DFT results

According to DFT (r2SCAN), diffusion of interstitial Mn in W2N (ditungsten nitride) (I41/amd) (remark: not checked against measurements; the host's order may not be its lowest; the ideal crystal is unstable in this method) has a migration barrier (in all three dimensions) of 1.22 eV and a solution energy at the highest saddle (against bulk Mn) of 6.20 eV.